First-principles data

| compound | space group | functional | ΔHf [eV/atom] | expt. |
|---|---|---|---|---|
| cubic Zr3Si | Pm-3m | PET-OMAD-S (machine-learned potential) | -0.48 | Zr3Si (P42/n): formation enthalpy -52 kcal/mol (single crystal, 298.15 K) |
| cubic AlPb3 | Pm-3m | PET-OMAD-S (machine-learned potential) | 0.17 | - |
| monoclinic Ba2Mg4SbAs3 | Cm | GGA-PBEsol | -0.90 | - |
| NaCl-type cadmium telluride | - | PET-OMAD-S (machine-learned potential) | -0.26 | CdTe (F-43m): formation enthalpy -92.5 kJ/mol (single crystal, 298 K) |